the fourth intermediate in the aqueous cleavage of the Si-O bond of Si(OSiH3)2(OH)-OSiH3 (a cluster model of SiO2) by NH3, 3 further explicit waters, etchant at 1 mol/L, associative path; at this point: adduct by ωB97M-V/SMD//B3LYP-D4 => Si-O Wiberg bond order (bond to the leaving group) 0.30, IAO partial charge of the central Si 1.80 e, IAO atomic charge on the departing O atom -0.84 e, Wiberg bond index of the newly formed Si–N bond 0.43
SiO₂(101) (α-cristobalite, 4.9 Si-H/nm²), butanethiol adsorbed, 1.63 nm² supercell, gas pressure 10 Pa by transition-state theory on r2SCAN+rVV10 (remark: not checked against measurements) => log10 θ_mol,eq (fractional, non-reactive) at 250 °C -9.3
diffusion of the pair of substitutional Cl and a vacancy on Ni sites in bulk CsCl-type NiAl by PBEsol (remark: not checked against measurements) => migration barrier E_m 2.79 eV
perovskite CaTiO3 with 2 La for Ca and 2 Ga for Ti in 8 formula units, one quasi-random cell, stress-free, space group Pm, pseudocubic axes a ≤ b ≤ c by r2SCAN+rVV10 (remark: not checked against measurements; the perovskite cell's tilts and polarity may come from its cation order; the cell is polar, so this may be a frozen ferroelectric's response; includes local shifts around the defects) => ionic dipole moment per unit volume from formal charges 2.2 μC/cm²
oxygen vacancy point defect in non-crystalline InGaZnO₄, S1 (168-atom structural model) by HSE06 (relaxed in HSE06) + transition-state theory with r2SCAN prefactors (remark: a learned potential made the glass; not checked against measurements; the highest saddle's energy is only estimated) => log₁₀(D / cm² s⁻¹) at 100 °C for E_F = E_CBM, including trapping at q = 0 -22.9, log₁₀(D / cm² s⁻¹) at 200 °C for E_F = E_CBM, including trapping at q = 0 -18.3, log₁₀(D / cm² s⁻¹) at 300 °C for E_F = E_CBM, including trapping at q = 0 -15.3, log₁₀(D / cm² s⁻¹) at 400 °C for E_F = E_CBM, including trapping at q = 0 -13.3
O at the Σ5 (210)[001] symmetric tilt grain boundary in bcc Mo, most stable site, one solute atom per 0.89 nm² by r2SCAN => distance from the O solute to the nearest Mo atom 2.02 angstrom, Bader charge on the O solute atom -1.25 e, Voronoi atomic volume of segregated O 11.7 Å^3
L10 TiIr, r2SCAN-relaxed structure by HSE06 + Boltzmann transport with a constant mean free path (remark: not checked against measurements; the lattice has imaginary phonons at 295 K in one or more functionals) => three-axis-averaged transverse orbital Δρ/ρ(0) at Bℓ = 100 T nm (ℓ the mean free path) 0.35 %, three-axis-averaged transverse orbital Δρ/ρ(0) at Bℓ = 1000 T nm (ℓ the mean free path) 15 %, three-axis-averaged longitudinal orbital magnetoresistance at Bλ = 100 T·nm 0.094 %, three-axis-averaged longitudinal orbital magnetoresistance at Bλ = 1000 T·nm 2.9 %
the aqueous cleavage of the In-O bond of In(OH)2(H2O)-OIn(OH)2(H2O) (a cluster model of In2O3) by NH2OH (by its O), 3 further explicit waters, etchant at 1 mol/L, a path on which the metal first binds the new group by LC-ωPBE-D3(BJ)/SMD//B3LYP-D4 (remark: this method missed its lab check; the metal has fewer neighbors than in many solids, so may react far more easily than its film; the metal may hold too few waters; ωB97M-V's barriers on metals are below measured ones; forms with a further bridge, which can be much lower, were left out) => largest free energy barrier at 25 °C measured from the reactants or any preceding on- or off-pathway minimum 50.4 kJ/mol, log10 of the per-bond transition state theory rate in s⁻¹ at 25 °C in 1 M etchant 4.0
amorphous In-Ga-Zn-O (In:Ga:Zn = 2:1:1), In atom (neighbours O at 2.08, 2.10, 2.12 and 2.14 Å; nearest metal Ga at 2.99 Å; 1.84 Å from the defect) at an O vacancy holding one H (charge 0; as H on metal; the missing O was bonded to 3 In and 1 Zn; nearest metals Ga at 1.7 Å, In at 1.8 Å, In at 2.3 Å, Zn at 2.9 Å and In at 3.6 Å) by r2SCAN (remark: a learned potential made the glass; this form is never the stable one in HSE06) => atomic s spin population ρ_s in the PAW sphere 0.018 electrons, p-electron spin moment of the atom within its PAW sphere 0.018 electrons, spin-up minus spin-down d occupation in the atom's PAW sphere 0.010 electrons
silicon–chlorine bond cleavage in SiCl₂(OH)-Cl by HF under aqueous conditions, extra explicit waters: 3, etchant: 1 M, mechanism: associative by PBE0-D3(BJ)/SMD//B3LYP-D4 (remark: this method missed its lab check) => overall free-energy barrier ΔG‡ (25 °C, largest climb from the reactants or any earlier minimum) 48.7 kJ/mol, log10 of the per-bond transition state theory rate in s⁻¹ at 25 °C in 1 M etchant 4.3
gaseous MoMe(CO)2, name: dicarbonyl(methyl)molybdenum by PBE0-D3(BJ)//ωB97X-D3(BJ) (remark: not checked against measurements; a ground state's spin is unsure) => EA_ad 1.57 eV, VDE of the anion 2.46 eV
bare RuAl(110), O atom (bonded to C; one of 3 alike) of intact adsorbed dicobalt hexacarbonyl tert-butylacetylene, coverage 1.00 per nm² by PBEsol ΔSCF on r2SCAN+rVV10 geometries (remark: its lab check passed, but had no case like this; at best metastable, as a reacted form is lower) => E_B(O 1s) (E_F = 0, calibrated to one experimental line) 532.86 eV
orthorhombic ZrO₂ (Pca21, No. 29) with 6.25% of its cations replaced by Y, one (001) cation plane being filled before the adjacent one is started, and 1.56% of its O sites left vacant to balance the charge, free of stress, Zr₃₀Y₂O₆₃ per cell, coherent 180° polarization switching through the tetragonal (t) phase by r2SCAN+rVV10 (remark: this method missed its lab check; real films switch at far lower fields) => intrinsic coercive field from the maximum slope of the switching path, forward 5.0 MV/cm, intrinsic switching field from the maximum slope of the energy path, backward 4.9 MV/cm
an isolated pair of neutral As and Ba atoms, lowest electronic state found, relative to the separate atoms by scalar-relativistic r2SCAN (remark: not checked against measurements) => two-body interaction energy at 2.2 Å separation -0.650 eV, two-body interaction energy at 2.4 Å separation -1.848 eV
Hf(NMe2)4 adsorbed on fluorinated rutile TiO2(110), with 5.2 terminal F and 5.2 bridging F per nm², not dissociated, surface concentration 0.87E14 cm-2 by r2SCAN+rVV10 (remark: not checked against measurements; the gap nearly closes, so it's sensitive to the cell and method; depends on the slab's thickness; the surface is metastable, as it has a lower form; at best metastable, as a reacted form is lower in r2SCAN+rVV10) => adsorbate binding energy E_b (more negative = stronger binding) -2.85 eV
amorphous In-Ga-Zn-O (In:Ga:Zn = 3:2:1), Zn atom (bonded to 4 O; 3.99 Å from the defect) at an O vacancy holding two H (charge 0; as two H on metals; the missing O was bonded to 2 In and 1 Zn; nearest metals In at 2.0 Å, Zn at 2.3 Å, In at 2.4 Å, Ga at 2.8 Å and Ga at 3.4 Å) by LAK on r2SCAN geometries (remark: such values missed their lab check; a learned potential made the glass) => nuclear quadrupole coupling constant C_Q of ⁶⁷Zn 26.0 MHz
gas-phase reaction Ag(OEt) → Ag(OH) + C2H4 by transition-state theory on ωB97M-V (remark: not checked against measurements; the program warned about an electronic state) => common logarithm of the unimolecular rate coefficient in the high-pressure limit (s⁻¹), 200 °C -10.6, common logarithm of the unimolecular rate coefficient in the high-pressure limit (s⁻¹), 300 °C -6.4, common logarithm of the unimolecular rate coefficient in the high-pressure limit (s⁻¹), 400 °C -3.5
zinc-blende indium arsenide [#216], tantalum substitutional on indium (TaIn), +2 charge state, 1 × 10²⁰ defects per cm³, excluding phonon scattering by free carriers by PBEsol (partly with r2SCAN force constants) + T-matrix and Boltzmann transport (remark: the same calculation in r2SCAN missed its lab check on dopants that give free carriers; the defect's scattering is probably a little low; the change in the bonds probably reaches beyond the atoms calculated; from a small supercell, whose images affect the defect strongly; the host's gap nearly or wholly closes in this functional) => lattice thermal conductivity reduction at room temperature 47 %, thermal resistivity increment ΔW (300 K) 42 m K/kW
the gas-phase reaction Al(hfac)3 → Al(hfac)2 + hfac, hfac: hexafluoroacetylacetonato by r2SCAN-D4//PBE0-D3(BJ) (remark: not checked against measurements; the program warned about an electronic state) => enthalpy of bond dissociation at 298 K 393.1 kJ/mol
2H-MoS2 [P63/mmc], interstitial W, in the growth that favours it most, with chemical potentials relative to the elements of 0 eV for W by r2SCAN+rVV10 with HSE06 band edges (remark: a lower state may be missing; not checked against measurements) => defect formation energy with E_F halfway between the VBM and CBM 4.96 eV
clean TiN(100), Ru atom (bonded to 4 O, and to N of the surface) of intact adsorbed RuO4, adsorbate coverage of 0.86 per nm² by RPBE ΔSCF on r2SCAN+rVV10 geometries (remark: its lab check passed, but had no case like this; partly dissociated, with a bond stretched by over 18%; its calibration, in a metal, may not carry over; less sure for a transition metal in a compound) => E_B(Ru 3d5/2) (E_F = 0, calibrated to one experimental line) 280.40 eV
first transition state in the aqueous cleavage of the Si-O bond of Si(CH=CH2)(OH)2-OSiH3 (a cluster model of a low-k film or a silane's monolayer) by F⁻, 3 further explicit waters, etchant at 1 mol/L, associative path; at this point: Si-F forms by ωB97M-V/SMD//B3LYP-D4 => Si-O Wiberg bond order (bond to the leaving group) 0.61, IAO partial charge of the central Si 1.78 e, IAO atomic charge on the departing O atom -1.04 e, Wiberg bond index of the forming Si–F bond 0.23
GaEt3 adsorbed on amorphous HfO2 with 6.7 OH per nm², not dissociated, surface concentration 0.84E14 cm-2 by rev-vdW-DF2//r2SCAN+rVV10 (remark: not checked against measurements; one small patch, and a learned potential made the glass) => adsorbate binding energy E_b (more negative = stronger binding) -1.12 eV
disilicon dinitride oxide [#36], vacancy–vacancy defect pair (VN–VSi), charge +1, spin 1, about C1 symmetry, nucleus: N with 1 N at 1.40 Å and 2 Si at 1.82 to 1.95 Å, 5.05 Å from the atom with the most spin by DD-PBE0 on HSE06 geometries (remark: the sign means little, as η is near 1) => C_Q(¹⁴N) 4.04 MHz
cobalt disilicide [#225], off-center H_Co by PBEsol + defect scattering theory (remark: not checked against measurements) => residual resistivity per atomic percent in the dilute limit 11.0 μΩ cm per at.%
HZO [#7], vacancy–hydrogen defect pair (V_{Zr}–Hᵢ), polar orthorhombic phase, Hf and Zr in alternate (001) planes, charge -3, atom: O with 2 Hf at 2.06 to 2.09 Å and 1 Zr at 2.13 Å, 2.3 Å from the defect by r2SCAN => ground-state Bader charge of O -1.27 e, change in O Bader charge relative to the perfect crystal 0.07 e
perovskite SrTiO3 with 1 Sc for Ti and 1 Nb for Ti in 4 formula units, lowest arrangement found, stress-free, space group P1, pseudocubic axes a ≤ b ≤ c, single domain at 0 K and fixed strain by r2SCAN+rVV10 with PBEsol's Born charges and ε∞ (remark: this method missed its lab check; a very soft mode makes the permittivity uncertain along one axis; functionals disagree on how polar it is; the cell is polar, so this may be a frozen ferroelectric's response; omits the quantum motion that keeps real SrTiO3 non-polar) => average total (electronic + ionic) dielectric constant 127, static ε_r (E ∥ a) 108, static dielectric constant along b 109, ε_c(0) 165
a Si vacancy near the interface of HfO2 on Si(001), 3.1 Å into the Si from interface 1, the upper (001) face of Si against HfO2, at a site bonded to 4 Si by TASK (remark: one site in one model; includes a wider rearrangement of the stack; the carrier is trapped on other atoms nearby; not converged with the cell's size; the same calculation in HSE06 missed its lab check) => thermodynamic transition level ε(+2/+1) relative to the Si valence band maximum 0.49 eV
SiHCl₃* → SiCl₃* + H* on the Si-terminated NiSi₂(111) surface by harmonic transition-state theory on r2SCAN+rVV10//rev-vdW-DF2 (remark: the same calculation in rev-vdW-DF2 missed its lab check on barriers) => log10 k_f(200 °C) in s⁻¹ 6.4, log10 k_f(300 °C) in s⁻¹ 7.4, log10 k_f(400 °C) in s⁻¹ 8.1, log10 k_b (s⁻¹ per site, unit coverages) at 300 °C -0.7, log10 of the reaction probability per incident gas molecule at 300 °C -5.3
aqueous cleavage of the Si-O bond of Si(OSi(OH)3)2(OH)-OSi(OH)3 (a cluster model of SiO2) by HF2⁻, extra explicit waters: 3, etchant: 1 M, mechanism: associative by LC-ωPBE-D3(BJ)/SMD//B3LYP-D4 (remark: this method missed its lab check) => complexation free energy at 25 °C (reactant complex minus separated reactants) -4.9 kJ/mol, ΔG‡(TS1) vs. separated reactants (Si–F formation + H transfer, 25 °C) 47.5 kJ/mol, ΔG(separated reactants → intermediate adduct) at 25 °C 31.2 kJ/mol, free energy of the second transition state (Si–O bond breaking and hydrogen transfer) with respect to the isolated reactants at 25 °C 40.3 kJ/mol, free energy of the product complex with respect to the isolated reactants at 25 °C 8.2 kJ/mol
clean α-Al₂O₃(0001) slab, surface Al atom (bonded to 3 O, and to O of the adsorbate; 0.4 Å above the adsorbate-free surface's top heavy atom) beside reacted hexafluoroacetylacetone (enol) (split into C5HF6O2 (on Al) and H (on O)), adsorbate coverage of 0.73 per nm² by r2SCAN+rVV10 (remark: other products may be lower) => Al-O bond length (min) 1.70 angstrom, max. Al-O bond distance 1.83 angstrom, Al–O bond length to the adsorbate 1.84 angstrom
excess oxygen atom in a-Ta₅₀C₂₅N₂₅, avg. across cells by r2SCAN on a learned potential's geometries (remark: a learned potential made the glass) => mean hop length along the easiest endless path 1.4 Å